Computed values

At the RPBE on rescaled rev-vdW-DF2 geometries level, atomic N on the Al-terminated θ-CuAl2(001) surface (most favorable site, 1.4 N atoms nm⁻²) (remark: the same calculation in rev-vdW-DF2 missed its lab check on pure metals) shows a N adsorbate formation energy relative to NH$_{3}$(g) less 3/2 H$_{2}$(g) (negative means exothermic) of -0.18 eV.